| crystal | method | remark | static dielectric constant |
|---|---|---|---|
| 77TiO$_{2}$-9.8Nb$_{2}$O$_{5}$-5.2Ga$_{2}$O$_{3}$-8ZrO$_{2}$ glass (mol%) | DFT (r2SCAN) | a learned potential made the glass | 27.181 |
| amorphous Ge21Se42S37 | DFT (r2SCAN) | a learned potential made the glass | 6.350 |
| Al$_{0.77}$La$_{0.23}$O$_{1.147}$N$_{0.235}$ glass | DFT (r2SCAN) | a learned potential made the glass | 12.184 |
| 60Al$_{2}$O$_{3}$-32GeO$_{2}$-8ZrO$_{2}$ glass (mol%) | DFT (r2SCAN) | a learned potential made the glass | 9.406 |
| 70.6Ta$_{2}$O$_{5}$-12.8Ga$_{2}$O$_{3}$-16.5SiO$_{2}$ glass (mol%) | DFT (r2SCAN) | a learned potential made the glass | 14.645 |
| Ge$_{35}$Sb$_{13}$Se$_{52}$ glass | DFT (r2SCAN) | a learned potential made the glass | 20.740 |
| 57.8HfO$_{2}$-29.9SiO$_{2}$-7Al$_{2}$O$_{3}$-5.3ZrO$_{2}$ glass (mol%) | DFT (r2SCAN) | a learned potential made the glass | 11.730 |
| 83ZrO$_{2}$-17Ta$_{2}$O$_{5}$ glass (mol%) | DFT (r2SCAN) | a learned potential made the glass | 20.619 |
| amorphous Si59B41 oxide | DFT (r2SCAN) | a learned potential made the glass | 3.671 |
| 53.8La$_{2}$O$_{3}$-34.9Ta$_{2}$O$_{5}$-11.3BaO glass (mol%) | DFT (r2SCAN) | a learned potential made the glass | 23.415 |
| amorphous Si51B31Al18 oxide | DFT (r2SCAN) | a learned potential made the glass | 4.037 |
| Si$_{0.61}$Ca$_{0.39}$O$_{1.402}$N$_{0.139}$ glass | DFT (r2SCAN) | a learned potential made the glass | 7.778 |
| amorphous Si57B25P18 oxide | DFT (r2SCAN) | a learned potential made the glass | 3.912 |
| amorphous Al59Hf41 oxide | DFT (r2SCAN) | a learned potential made the glass | 12.852 |
| 34.2Al$_{2}$O$_{3}$-37.6GeO$_{2}$-28.2ZrO$_{2}$ glass (mol%) | DFT (r2SCAN) | a learned potential made the glass | 10.674 |
| 46HfO$_{2}$-36SiO$_{2}$-18ZrO$_{2}$ glass (mol%) | DFT (r2SCAN) | a learned potential made the glass | 12.201 |
| amorphous Hf82La12Y6 oxide | DFT (r2SCAN) | a learned potential made the glass | 20.298 |
| amorphous La40Zr32Hf28 oxynitride with 22% N | DFT (r2SCAN) | a learned potential made the glass | 22.108 |
| 45.7La$_{2}$O$_{3}$-26.7Al$_{2}$O$_{3}$-27.6TiO$_{2}$ glass (mol%) | DFT (r2SCAN) | a learned potential made the glass | 20.335 |
| 74SnO$_{2}$-26SiO$_{2}$ glass (mol%) | DFT (r2SCAN) | a learned potential made the glass | 11.859 |
| 37Ta$_{2}$O$_{5}$-34.2HfO$_{2}$-8.2TiO$_{2}$-20.5TeO$_{2}$ glass (mol%) | DFT (r2SCAN) | a learned potential made the glass | 18.753 |
| Ge$_{20}$Si$_{12}$As$_{5}$Se$_{63}$ glass | DFT (r2SCAN) | a learned potential made the glass | 8.644 |
| amorphous Ge15Sb11Te46Se28 | DFT (r2SCAN) | a learned potential made the glass | 25.473 |
| 72.9ZnO-22.9ZrO$_{2}$-4.2In$_{2}$O$_{3}$ glass (mol%) | DFT (r2SCAN) | a learned potential made the glass | 16.189 |